Simulation summary

PET-OMAD-S (machine-learned potential) gives MgLa2Ni2 (space group P4/mbm) (+2% biaxial strain in the (001) plane) a strain energy per atom of 2.331 meV/atom and an average of the two in-plane principal stresses (tension taken as positive) of 0.927 GPa. MACE-MPA-0 (machine-learned potential) predicts that PdNi3Ge2Si2 (space group Pm, No. 6) (+2% biaxial strain in the (001) plane) has a strain energy per atom of 5.932 meV/atom and an average of the two in-plane principal stresses (tension taken as positive) of 3.391 GPa. vdW-DF-cx predicts that In3GaSe3S (space group P3m1) (+2.4% biaxial strain in the (0001) plane) has a strain energy per atom of 7.235 meV/atom and an average of the two in-plane principal stresses (tension taken as positive) of 1.650 GPa. GFN1-xTB (tight binding) predicts that a two-dimensional (2D) nanosheet of ordered WS1.5Se0.5 (+1.5% uniaxial strain along a shortest lattice vector, other dimensions held) has a strain energy per atom of 2.325 meV/atom and a uniaxial stress (tension positive) of 1.617 N/m. MACE-MPA-0 (machine-learned potential) predicts that ordered MgGe0.5Sn0.5N2 (space group Pc, No. 7) (+1% biaxial strain in the (001) plane) has a strain energy per atom of 1.869 meV/atom and an average of the two in-plane principal stresses (tension taken as positive) of 2.240 GPa. EAM (force field) predicts that Co2NiCu2 (space group P3m1, No. 156) (-0.75% uniaxial strain along [0001]) has a strain energy per atom of 0.488 meV/atom and a σ_uniaxial (tensile > 0) of -1.829 GPa. PET-OMat-S (machine-learned potential) predicts that TiVO4 (space group P21/c, No. 14) (-1.6% uniaxial strain along [100]) has a strain energy per atom of 1.767 meV/atom and a σ_uniaxial (tensile > 0) of -3.345 GPa. PET-MAD-S 1.6 (machine-learned potential) gives Nb5P6 (space group P63/mcm) (+1.5% biaxial strain in the (0001) plane, other dimensions held) a strain energy per atom of 6.042 meV/atom and an average of the two in-plane principal stresses (tension taken as positive) of 3.749 GPa. r2SCAN predicts that RuNiGeSi (space group Pmn21, No. 31) (-3% uniaxial strain along [100], other dimensions held) has a strain energy per atom of 10.96 meV/atom and a σ_uniaxial (tensile > 0) of -8.815 GPa. PBEsol gives Pb3S2Se (space group P-3m1) (+0.75% uniaxial strain along [0001]) a strain energy per atom of 0.233 meV/atom and a σ_uniaxial (tensile > 0) of 0.390 GPa. MACE-MPA-0 (machine-learned potential) predicts that ordered W0.5Mo0.5O3 (space group Amm2, No. 38) (+2.25% shear strain between [010] and [001]) has a strain energy per atom of 0.634 meV/atom and a shear stress τ of 0.629 GPa. PBE gives paraelectric LiNbO3 (+1.5% biaxial strain in the (11-20) plane) a strain energy per atom of 4.523 meV/atom and an average of the two in-plane principal stresses (tension taken as positive) of 4.500 GPa.